Calculated properties

r²SCAN run on amorphous InGaZnO4, O atom (bonded to 2 In, 1 Ga and 1 Zn; 3.86 Å from the defect) at interstitial H (charge -1; as a hydroxyl; nearest metals Zn at 2.4 Å, Zn at 2.5 Å, In at 2.6 Å, Zn at 3.0 Å and Ga at 3.4 Å) (remark: such values missed their lab check; a learned potential made the glass; metals trap two of the electrons, and in HSE06 such forms are almost never as stable as charge +1) finished: ¹⁷O QCC (C_Q) = -2.03 MHz, η_Q = 0.84